r2SCAN ΔSCF on r2SCAN+rVV10 geometries predicts that a surface W atom (bonded to 10 W, and to O of the adsorbate; 0.1 Å above the adsorbate-free surface's top heavy atom; one of 2 alike) beside intact adsorbed MeCHO on clean W(110) surface (surface coverage 0.88 nm⁻²) (remark: its lab check passed, but had no case like this) has a core-level W 4f7/2 binding energy (from the Fermi level, calibrated to one measured line) of 31.37 eV, a core-level W 4f7/2 binding-energy shift (relative to the substrate's own line) of -0.02 eV, an initial-state part of the W 4f7/2 shift (relative to the substrate's own line) of 0.15 eV and a final-state (screening) part of the W 4f7/2 shift (relative to the substrate's own line) of -0.17 eV.